Compound  Symmetry  System  Method  Remark  Result
ZrCl4  P2/c  negative charge carriers (e⁻)  HSE06 + SOC  -  peak τ-scaled power factor σS²/τ at 300 K 13 ×10¹⁰ W/(m K² s); peak τ-scaled power factor σS²/τ at 600 K 16 ×10¹⁰ W/(m K² s); peak τ-scaled power factor σS²/τ at 900 K 15 ×10¹⁰ W/(m K² s)
hexagonal LiCdBO3  -  negative charge carriers (e⁻)  r2SCAN + SOC  -  peak τ-scaled power factor σS²/τ at 300 K 2.9 ×10¹⁰ W/(m K² s); peak τ-scaled power factor σS²/τ at 600 K 8.1 ×10¹⁰ W/(m K² s); peak τ-scaled power factor σS²/τ at 900 K 15 ×10¹⁰ W/(m K² s)
RhSbP  P21/c  p-type transport  HSE06 + SOC  -  peak thermoelectric power factor per relaxation time at 300 K for a thermopower magnitude of 100 μV/K or more 17 ×10¹⁰ W/(m K² s)
NaBN2H6  P21/c  p-type transport  HSE06 + SOC  The holes are so heavy that they may hop rather than move in bands, which the calculation assumes  peak τ-scaled power factor σS²/τ at 300 K 9.1 ×10¹⁰ W/(m K² s); peak τ-scaled power factor σS²/τ at 600 K 9.5 ×10¹⁰ W/(m K² s); peak τ-scaled power factor σS²/τ at 900 K 8.0 ×10¹⁰ W/(m K² s)